First-principles data

PET-MAD-S 1.6 (machine-learned potential) gives a neutral Ti vacancy (next to 6 C) in rhombohedral Ti$_{2}$CN (space group R$\bar{3}$m) (pure-element reservoirs, 32-atom supercell) a formation enthalpy of 8.05 eV.